formula & space group & case & theory & remark & result \\
\hline
ferroelectric LiNbO$_3$ & R3c, #161 & iron interstitial & DD-RSH-CAM & this charge state isn't settled & r$_{min}$(Fe–O), charge state q = +6 1.91 Å; r$_{min}$(Fe–O), charge state q = +5 1.93 Å; r$_{min}$(Fe–O), charge state q = -2 2.08 Å \\
HfZrO4 & P-1 & Fe on Hf's site, an ordered alloy & DD-RSH-CAM & this charge state isn't settled & r$_{min}$(Fe–O), charge state q = 0 2.00 Å; Fe dopant offset from the lattice site at q = 0 0.13 Å; r$_{min}$(Fe–O), charge state q = -1 1.95 Å; Fe dopant offset from the lattice site at q = -1 0.13 Å; r$_{min}$(Fe–O), charge state q = -2 2.08 Å; Fe dopant offset from the lattice site at q = -2 0.08 Å \\